Computed values

MS0 predicts that a neutral Pd antisite on the Sc site in Sc<sub>2</sub>PdCu [Fm-3m, #225] (pure-element reservoirs, 32-atom supercell) (remark: doubtful: it includes the strain energy of another functional's geometry) has an E<sub>f</sub> of 0.47 eV.
DFT-LDA gives a neutral Ni vacancy (next to 3 In, 5 Ni and 3 Sn) in Ni6In2SnSb [P-6m2] (30-atom cell, from the pure elements) (remark: doubtful: it includes the strain energy of another functional's geometry) an E<sub>f</sub> of 0.83 eV.